When neutral V_Lu in scheelite-type LuPO4 (24-atom host supercell, chemical potentials taken from the elemental phases) is calculated with DFT-PBEsol, the defect formation energy is 14.32 eV.
We ran r2SCAN+D3(BJ)-ATM+SOC on neutral Al_Sb in Zr4AlC2Sb (No. 187) (32-atom host supercell, chemical potentials taken from the elemental phases) (remark: doubtful: it includes the strain energy of another functional's geometry) and found that its defect formation energy is 0.34 eV.